Calculated properties

Calculations on Ag5Au3O8 (P-1) with r2SCAN yield an average distance between Ag and its 2 nearest neighbours of 2.039 angstrom.
Calculations on ordered In0.25Al0.75P0.5Sb0.5 (Cm) with r2SCAN yield a direction-averaged hole mass m_h (harmonic mean) of 0.235 m_e, an isotropic shear modulus μ (Hill approximation) of 36.26 GPa, a VRH Young's modulus of 91.63 GPa, a Voigt-Reuss-Hill Poisson ratio ν_VRH of 0.264, an empirical Vickers hardness estimate of 5.475 GPa and a polycrystalline longitudinal elastic wave velocity v_l of 5.318 km/s.
With rVV10, we obtain for a Ta dopant on a Bi site (TaBi) (site 1 of 3) in nevskite (bismuth monoselenide) (sublattice concentration 1/18) (remark: doubtful: the moment doesn't fit the electron count, so bands are partly filled on this k-mesh) a total spin moment per cell of 1.324 μB and a maximum local spin moment of 0.604 μB.
In experiments on undoped TeO2 (amorphous), the optical gap is 3.44 eV. Calculations on a Co dopant on a Te site (CoTe) in γ-tellurium dioxide (sublattice concentration 1/8) with DSH yield a calculated widest DOS gap near the Fermi level E_F of 2.470 eV, a calculated E_LUMO − E_HOMO of 2.470 eV, a total spin moment per cell of 5 μB and a maximum local spin moment of 3.287 μB.
Calculations on LiC2HO2 (P-1) with mTASK yield a calculated minimum vertical band gap of 4.563 eV.
Calculations on the (001) facet of SrCuMnTe3 (P21/m) (film thickness 9.0 Å) with MACE-MPA-0 (machine-learned potential) yield an E_surf of 0.18 J/m2.
Calculations on the (100) surface of Ni5Sn (Cmmm) (5.5 Å film) with HSE06 (remark: doubtful: it includes the strain energy of another functional's geometry) yield an E_surf of 1.35 J/m2.
With r2SCAN, we obtain for a neutral O vacancy (3-fold site) in La4Zr3O12 (R-3) (38-atom cell) a mean outward NN displacement Δr around the defect of 0.017 angstrom and a largest displacement of a host atom of 0.163 angstrom.
With PET-OMat-S (machine-learned potential), we obtain for the (100) facet of Ni4Cu3Zn (I4/mmm) (film thickness 4.0 Å) an E_surf of 1.70 J/m2.
Calculations on a sheet of Nb3SBr7 (P3m1) (2 layers) with rVV10 yield a cleaving energy of 0.40 J/m2.
Calculations on the (110) facet of V2Mo13 (P-1) (film thickness 8.3 Å) with BLYP (remark: doubtful: it includes the strain energy of another functional's geometry) yield an E_surf of 2.60 J/m2.
With HSE06, we obtain for BaPbHf2O6 (Imm2) a lattice parameter along the a axis of 5.851 angstrom, a b-axis length of 8.270 angstrom, a unit-cell edge length c of 5.901 angstrom, a density of 9.277 g/cm^3, an average nearest-neighbour interatomic distance of 2.158 angstrom and an average distance between Hf and its 6 nearest neighbours of 2.080 angstrom.
With HSE06, we obtain for a Cu dopant on a Ga site (CuGa) in La2Au4GaGe3 (P-4m2) (sublattice concentration 1/4) a mean density of states in a window of roughly ±0.4 eV centred on E_F of 0.295 states/eV per atom.
Calculations on Mo substituting for Al (12-fold site) in Fe5Al8 (I-43m) (1 in 16) with LDA yield a mean density of states in a window of roughly ±0.4 eV centred on E_F of 0.791 states/eV per atom, an electron spin polarization in an energy window around E_F of -27.74 % and a maximum local spin moment of 1.665 μB.
With r²SCAN+rVV10, we obtain for an Ir dopant on a Si site (IrSi) in fluorite-type cobalt disilicide (Fm-3m) (sublattice concentration 1/32) a mean density of states in a window of roughly ±0.4 eV centred on E_F of 0.338 states/eV per atom.
With revTPSS, we obtain for the (110) facet of NaAlSe2 (I-42d) (film thickness 11.7 Å) a calculated minimum vertical band gap of 3.088 eV.